Computed values

[r²SCAN] LaYScGaC in Pmmm, -0.8% biaxial strain in the (001) plane: density of states N(E) averaged over approximately EF ± 0.4 eV = 0.441 states/eV per atom, energy relative to the unstrained structure = 1.563 meV/atom, average in-plane stress (tensile positive) = -1.317 GPa
[PBEsol] Al₂C₂HfZr₃ in P3̄m1, No. 164: density of states N(E) averaged over approximately EF ± 0.4 eV = 0.416 states/eV per atom
[PBEsol] Ca2CrO4 in I4/mmm, spins alternating (101) planes: density of states N(E) averaged over approximately EF ± 0.4 eV = 0.351 states/eV per atom, maximum local spin moment = 1.628 Bohr magnetons, energy relative to the FM-initialized state = -34.88 meV per Cr atom
[HSE06] In5BP2As4 in P4mm (remark: doubtful): density of states N(E) averaged over approximately EF ± 0.4 eV = 0.298 states/eV per atom
[LDA] AgBiSn in F4̄3m, No. 216 (remark: doubtful: the k-mesh, or the interpolation on it, may be too coarse): density of states N(E) averaged over approximately EF ± 0.4 eV = 0.487 states/eV per atom
[rev-vdW-DF2] C₂GePb in P3m1, No. 156: density of states N(E) averaged over approximately EF ± 0.4 eV = 0.131 states/eV per atom
[LDA] Ir₄MoNi₂W₅ in Cm, No. 8, +2.4% biaxial strain in the (001) plane: density of states N(E) averaged over approximately EF ± 0.4 eV = 0.792 states/eV per atom
[r²SCAN] Au₈GaZn₂ in C2/m, No. 12: density of states N(E) averaged over approximately EF ± 0.4 eV = 0.268 states/eV per atom
[r²SCAN] Ru₄SiV₂Zn in P4/nmm, No. 129, +4.5% biaxial strain in the (100) plane: density of states N(E) averaged over approximately EF ± 0.4 eV = 0.356 states/eV per atom, average in-plane stress (tensile positive) = 15.95 GPa
[HSE06] AlNb₃Ru₆Ti₂ in Immm, No. 71 (remark: doubtful: the average over energy may be far from the value at the Fermi level itself, and can even change the other way): density of states N(E) averaged over approximately EF ± 0.4 eV = 0.454 states/eV per atom
[HSE06] Ga₈RuU₂ in P4/mmm, No. 123, +0.8% uniaxial strain along [001] (remark: not the ground state): density of states N(E) averaged over approximately EF ± 0.4 eV = 0.316 states/eV per atom, near-EF spin polarization = -3.15 %
[PBEsol] ZrRuSi in Pnma, +2.4% uniaxial strain along [001]: density of states N(E) averaged over approximately EF ± 0.4 eV = 0.588 states/eV per atom, energy relative to the unstrained structure = 3.151 meV/atom, axial stress under uniaxial loading (tensile positive) = 2.647 GPa
[r²SCAN] GeIrNb in P4̄2m, No. 111: density of states N(E) averaged over approximately EF ± 0.4 eV = 0.223 states/eV per atom, VRH shear modulus G = 71.13 GPa, aggregate Young's modulus Y (VRH) = 189.5 GPa, stiffness matrix element C11 = 274.6 GPa, stiffness matrix element C12 = 151.9 GPa, stiffness matrix element C13 = 142.3 GPa
[r²SCAN] C₇HfNb₃Ta₃ in R3m, No. 160, at 2.5 GPa: density of states N(E) averaged over approximately EF ± 0.4 eV = 0.297 states/eV per atom
[r²SCAN] RuCoNiAl3 in P-3m1, P-3m1 order with 0% unlike pairs: density of states N(E) averaged over approximately EF ± 0.4 eV = 0.431 states/eV per atom, ΔE relative to the P3m1 configuration = 3.132 meV/atom
[HSE06] Mo₂Nb₂SeTe₇ in P3m1, No. 156: density of states N(E) averaged over approximately EF ± 0.4 eV = 0.363 states/eV per atom